Simulation summary

Formula, Symmetry, System, Method, Result
CaLaSi2, "Cmcm, #63", "(001) surface plane, 9.8 Å thick film", r²SCAN, density of states within about 0.2 eV of the Fermi level 0.515 states/eV per atom
IrSr2Zn, "R3m, #160", -, PBEsol, density of states within about 0.2 eV of the Fermi level 0.714 states/eV per atom; mean Fermi velocity 3.964 10⁵ m/s; shear modulus (Hill average) 10.81 GPa; Young's modulus (Hill average) 28.57 GPa; elastic constant C11 78.24 GPa; elastic constant C12 39.48 GPa
S5Sc5Se, "C2/m, #12", "(100) surface plane, 16.4 Å thick film", v2-sregTM, density of states within about 0.2 eV of the Fermi level 0.409 states/eV per atom
Al4NiSc2Si2, "I4/mmm, #139", -, PBEsol, density of states within about 0.2 eV of the Fermi level 0.352 states/eV per atom; shear modulus (Hill average) 64.53 GPa; Young's modulus (Hill average) 161.4 GPa; elastic constant C11 195.4 GPa; elastic constant C12 59.14 GPa; elastic constant C13 58.51 GPa